First-principles data

[HSE06 hybrid DFT] monoclinic niobium oxide dibromide (space group C2, monoclinic): calculated monolayer band gap = 1.84 eV
[HSE06 hybrid DFT] bulk 2H-tungsten disulfide (space group P63/mmc, hexagonal), Ga_{i} diffusion, singly positive (remark: r2SCAN's barrier changed by -0.15 eV from the smaller supercell to the larger, so it may not be converged in the cell's size): energy barrier for migration within the (0 0 1) plane = 1.44 eV
[r2SCAN meta-GGA] rhombohedral La2PtAl6Si4(10-11) surface (space group R-3m, rhombohedral), terminated by La over Al: direction-averaged surface stress (tensile positive) = 0.5 N/m
[r2SCAN meta-GGA] orthorhombic Mo3CoB3(001) surface (space group Cmcm, orthorhombic), terminated by a half layer of Co over MoB: surface energy per unit area = 3.72 J/m2